{"formula": "an O vacancy with added N near the interface of amorphous HfO2 on amorphous InGa3Zn2O8", "case": "1.4 Å into the amorphous InGa3Zn2O8 from interface 1", "xc": "hybrid DFT (HSE06)", "remark": "one site in one model; the defect moves or rebonds away from this site; this method missed its lab check", "isotropic N-14 hyperfine coupling of the atom with the most spin (charge state +3) [MHz]": 14.6}
{"formula": "O vacancy with 2 N in place of 2 O beside it near the interface of monoclinic HfO2(001) on amorphous SiO2", "case": "defect depth 0.7 Å from interface 1, host m-HfO2", "xc": "hybrid DFT (HSE06)", "remark": "one site in one model; this method missed its lab check", "isotropic N-14 hyperfine coupling of the atom with the most spin (charge state +1) [MHz]": 30.6}
{"formula": "substitutional N on an O site near the amorphous HfO2/amorphous InGaZn4O7 interface", "case": "site in the amorphous InGaZn4O7 film, 1.9 Å off interface 2, bonds to 1 gallium, 1 indium and 2 zinc", "xc": "hybrid DFT (HSE06)", "remark": "one site in one model; this method missed its lab check", "isotropic N-14 hyperfine coupling of the atom with the most spin (charge state +4) [MHz]": 46.9}
{"formula": "Al vacancy near the interface of pseudomorphic Al0.5Ga0.5N on GaN(0001)", "case": "1.6 Å from interface 1 toward the Al0.5Ga0.5N interior, Ga-face ((0001)) GaN abutting Al0.5Ga0.5N, 4 N neighbour shell", "xc": "hybrid DFT (HSE06)", "remark": "one site in one model; the defect moves or rebonds away from this site; this method missed its lab check", "isotropic N-14 hyperfine coupling of the atom with the most spin (charge state +4) [MHz]": 30.3}